Computed values

compound & symmetry & system & method & remark & result \\
\hline
Ba2CaH6 & Fm-3m & - & DFT (PBEsol) & without LO-TO splitting & highest Γ-point phonon frequency 1164 cm^-1 \\
BeZn$_3$Se$_2$Te$_2$ & Pmm2 & - & PET-OMat-S+D3(BJ) (machine-learned potential) & - & bulk modulus B$_0$ 58 GPa \\
Ba$_2$HfMnO$_6$ & Fm-3m & - & r2SCAN+rVV10 & not the ground state & highest spin magnetic moment among all atomic sites 2.623 μ_B \\
LiAg$_3$TiSe$_3$S & R3m & - & PBEsol+U & - & polycrystalline transverse sound velocity 1.591 km s⁻¹; elastic-constant Debye temperature T$_D$ 183.9 K \\
RuPdAs & F-43m & - & r2SCAN+rVV10 & - & density of states within about 0.2 eV of the Fermi energy 0.439 states/eV per atom; Fermi velocity averaged over the Fermi surface 6.542 10⁵ m/s \\
YZnPO & R-3m & strained +6.75% in shear between [1-100] and [11-20] & DFT (PBEsol) & - & lowest optical-branch frequency at the BZ center (negative for an imaginary mode) 83.50 cm^-1 \\
LuHf2NbO8 & I-4 & - & TPSSh & - & calculated band gap 4.46 eV \\
BaPdZn$_2$Si & I4mm & - & vdW-DF3-opt2 & - & density of states within about 0.2 eV of the Fermi energy 0.467 states/eV per atom \\
MoCo$_3$ & I4/mmm & constrained to the MoPt$_3$ lattice & DFT (r2SCAN) & doubtful & lowest optical-branch frequency at the BZ center (negative for an imaginary mode) 101.8 cm^-1 \\
Si$_4$C$_3$Ge & P-43m & - & PET-OMAD-S (machine-learned potential) & - & cell volume per atom 12.6 Å^3/atom \\
MgTiSiO5 & Cc & - & B3LYP & - & calculated direct gap E$_g$,dir 4.991 eV \\
BeZnTe$_2$ & Pmc2$_1$ & - & hybrid DFT (HSE06) & - & calculated direct gap E$_g$,dir 2.757 eV; directionally averaged hole effective mass (harmonic mean) 0.344 m_0 \\
PdCu$_2$ & C2/m & at 8 GPa & DFT (r2SCAN) & - & calculated band gap 0.00 eV \\
CoMn7 & Fm-3m & on the lattice of CoNi7 & DFT (PBEsol) & - & mean nearest-neighbor separation 2.449 Å; average of the 12 shortest interatomic distances from the Mn site 2.449 Å \\
Zr$_3$Al$_3$Si$_2$C$_4$ & P-3m1 & - & PET-OMat-S (machine-learned potential) & - & C44 21.41 GPa; Poisson's ratio from the Hill-averaged bulk and shear moduli 0.341; isotropic aggregate V$_P$ 6.724 km s⁻¹; polycrystalline transverse sound velocity 3.303 km s⁻¹; elastic-constant Debye temperature T$_D$ 460.9 K \\
Y2Ag2TeSe3 & Cm & - & DFT (PBEsol) & - & m$_e$* 0.35 m_0 \\